Computed values

EuIn4 (space group C2/m), (100) surface, 11.1 Å film
functional: MACE-MPA-0 (machine-learned potential)
E<sub>surf</sub>: 0.48 J/m2

Nb<sub>5</sub>Te (space group Cmmm), (010) surface, 20.6 Å slab
functional: DFT-HSE06
remark: doubtful: it includes the strain energy of another functional's geometry
E<sub>surf</sub>: 3.04 J/m2

Ga<sub>3</sub>Bi (space group P6<sub>3</sub>/mmc), (0001) surface, 9.2 Å slab
functional: PET-OMat-S (machine-learned potential)
E<sub>surf</sub>: 0.33 J/m2

SrMgSn (space group Pnma), (010) surface, 7.3 Å slab
functional: DFT-HSE06
remark: doubtful: it includes the strain energy of another functional's geometry
E<sub>surf</sub>: 0.82 J/m2

AgAl4 (space group I4/mmm), (101) surface, 11.4 Å film
functional: EAM (force field)
E<sub>surf</sub>: 1.07 J/m2

In<sub>6</sub>PSb<sub>5</sub> (space group C2), (100) surface, 13.6 Å slab
functional: DFT (LDA)
remark: doubtful: it includes the strain energy of another functional's geometry
E<sub>surf</sub>: 0.54 J/m2

CaPtCuGa<sub>2</sub> (space group I-4m2), (100) surface, 6.2 Å slab
functional: r²SCAN+SOC
remark: doubtful: it includes the strain energy of another functional's geometry
E<sub>surf</sub>: 1.07 J/m2

Ta5Pt (space group Cmmm), (100) surface, 10.0 Å film
functional: DFT-HSE06
remark: doubtful: it includes the strain energy of another functional's geometry
E<sub>surf</sub>: 3.02 J/m2

Zr<sub>3</sub>W<sub>3</sub>N<sub>4</sub> (space group C2), (100) surface, 15.7 Å slab
functional: DFT-r2SCAN
E<sub>surf</sub>: 2.06 J/m2

monoclinic Pt<sub>3</sub>Si, (010) surface, 11.7 Å slab
functional: DFT-r2SCAN
E<sub>surf</sub>: 1.81 J/m2

monoclinic Sr2AuN (space group P2_1/m), (010) surface, film thickness 7.8 Å
functional: DFT (LDA)
remark: doubtful: it includes the strain energy of another functional's geometry
E<sub>surf</sub>: 0.62 J/m2

LaAu<sub>3</sub>Ge (space group Cm), (010) surface, 9.7 Å slab
functional: DFT-HSE06
remark: doubtful: it includes the strain energy of another functional's geometry
E<sub>surf</sub>: 0.94 J/m2

DyAgPb (space group P6<sub>3</sub>mc), (10-10) surface, 4.1 Å slab
functional: PET-OMat-S (machine-learned potential)
E<sub>surf</sub>: 0.91 J/m2

AgAl (space group Fd-3m), (001) surface, 8.0 Å film
functional: DFT (LDA)
E<sub>surf</sub>: 1.29 J/m2

FeRh<sub>2</sub>Pt (space group I-4m2), (100) surface, 3.8 Å slab
functional: vdW-DF2
remark: doubtful: it includes the strain energy of another functional's geometry
E<sub>surf</sub>: 1.62 J/m2

Sr<sub>2</sub>InSn (space group P2<sub>1</sub>/m), (100) surface, 12.5 Å slab
functional: MACE-MPA-0 (machine-learned potential)
E<sub>surf</sub>: 0.56 J/m2

KCuFCl<sub>2</sub> (space group I4/mcm), (100) surface, 10.5 Å slab
functional: DFT-r2SCAN
E<sub>surf</sub>: 0.26 J/m2

Y<sub>3</sub>Cu<sub>2</sub>In<sub>3</sub> (space group P-62m), (10-10) surface, 12.9 Å slab
functional: DFT-PBEsol
E<sub>surf</sub>: 1.45 J/m2

Mg<sub>3</sub>PdCu (space group Cmcm), (100) surface, 8.9 Å slab
functional: rev-vdW-DF2
remark: doubtful: it includes the strain energy of another functional's geometry
E<sub>surf</sub>: 1.07 J/m2

VPd<sub>5</sub> (space group Cmmm), (100) surface, 7.7 Å slab
functional: DFT-HSE06
remark: doubtful: it includes the strain energy of another functional's geometry
E<sub>surf</sub>: 1.57 J/m2

Hf2TiCrC4 (space group C2/m), (010) surface, 6.3 Å film
functional: HSE12s
remark: doubtful: it includes the strain energy of another functional's geometry
E<sub>surf</sub>: 3.59 J/m2

SnGeSeTe (space group R3m), (11-20) surface, 4.2 Å slab
functional: SevenNet-l3i5 (machine-learned potential)
E<sub>surf</sub>: 0.16 J/m2

Co<sub>2</sub>Pt<sub>2</sub>Ni<sub>3</sub> (space group R-3m), (11-20) surface, 3.9 Å slab
functional: r²SCAN+rVV10
remark: doubtful: it includes the strain energy of another functional's geometry
E<sub>surf</sub>: 2.47 J/m2

NaLiSeO4 (space group I-4), (100) surface, 10.5 Å film
functional: SevenNet-0 (machine-learned potential)
E<sub>surf</sub>: 0.33 J/m2